First-principles data

Formula; Space group; Case; Method; Remark; Result
monoclinic Y6Co3Ni; Cm; -; r²SCAN; -; "theoretical density 5.55 g/cm³; energy above the convex hull of competing phases 57 meV atom⁻¹; atomisation energy per atom 4.45 eV/atom; DOS(EF) 0.60 per eV per atom"
tetragonal Mn3Co; P42/mnm; -; r²SCAN; -; net spin moment 0.00 Bohr magnetons per atom
tetragonal NaMnAs; P4/nmm; -; HSE; -; computed band gap Eg 1.61 eV
tetragonal InOsO4; I41md; -; HSE; -; computed band gap Eg 1.68 eV
cubic ZrTa3Mn4; Im-3m; -; r²SCAN; -; average volume per atom 14.5 Å³ per atom
triclinic V3PdSb3; P1; -; r²SCAN+rVV10; -; net spin moment 0.00 Bohr magnetons per atom
orthorhombic PaNiAg4; Cmcm; -; r²SCAN; -; "theoretical density 11.32 g/cm³; energy above the convex hull of competing phases 32 meV atom⁻¹; atomisation energy per atom 3.83 eV/atom; DOS(EF) 0.57 per eV per atom"
monoclinic NaCoTaO4; C2/m; -; r²SCAN+U; -; "highest magnetic moment on any atom 2.53 Bohr magnetons; saturation magnetisation μ_0M_s 0.00 T; FM stabilisation energy against the most favourable competing order -90 meV per magnetic atom"
rhombohedral Cu2WReO6; R-3; -; r²SCAN+U; -; "theoretical density 9.22 g/cm³; energy above the convex hull of competing phases 185 meV atom⁻¹"
monoclinic BaTi2Te4 (100) surface; C2/m; -; r²SCAN; -; WF 1.56 eV
orthorhombic Ga3Se4; Pnma; -; r²SCAN+rVV10; -; "theoretical density 4.68 g/cm³; energy above the convex hull of competing phases 24 meV atom⁻¹; atomisation energy per atom 3.51 eV/atom"
monoclinic Ag4CdFe2HfO8; C2/m; -; r²SCAN; -; average volume per atom 13.7 Å³ per atom
monoclinic CuGa3O5; P21/m; -; r²SCAN; -; computed band gap Eg 0.66 eV
orthorhombic Ti2VCN2; Immm; -; GGA-PBEsol; -; bulk modulus B0 304 GPa
tetragonal Sc3FeCo2; P4/mmm; -; r²SCAN; -; "spin-spiral energy gain over the lowest collinear state 0.0 meV per magnetic atom; spin-spiral twist rate q 0 ° per nm; spin-spiral turn angle between the closest neighbors that turn, measured from collinear alignment 0.00 degrees; portion of the energy cost of twisting the magnetic order offset by frustrated couplings 0.00 %"
triclinic CuSn3As5; P-1; no spin; r²SCAN+rVV10; -; computed band gap Eg 0.00 eV
monoclinic La2Ni2Se5; P21/c; -; r²SCAN+rVV10; -; "highest magnetic moment on any atom 1.00 Bohr magnetons; saturation magnetisation μ_0M_s 0.00 T; FM stabilisation energy against the most favourable competing order -87 meV per magnetic atom"
tetragonal HfHO; P-4m2; -; r²SCAN; -; formation energy from the elements -2.10 eV/atom
SrCuC; P-1; -; r²SCAN; -; formation energy from the elements -0.09 eV/atom
rhombohedral ordered Ba0.375Sr1.625AlRuO6; R3m; -; r²SCAN; -; average volume per atom 11.6 Å³ per atom
CsSb2Cl7; Pnma; -; r²SCAN; -; average volume per atom 33.9 Å³ per atom
monoclinic W2Au3P5; P21/m; -; r²SCAN+rVV10; -; average volume per atom 16.1 Å³ per atom
orthorhombic SnNbO3F; Pna21; -; G0W0 with the Bethe-Salpeter equation (from r²SCAN); estimated for the indirect exciton, with the direct one at 4.27 eV; computed Eg^opt (G0W0+BSE) 4.14 eV
rhombohedral Fe5AlMo2O12; R3; -; r²SCAN+U; -; "highest magnetic moment on any atom 3.92 Bohr magnetons; saturation magnetisation μ_0M_s 0.00 T; FM stabilisation energy against the most favourable competing order -236.1 meV per magnetic atom"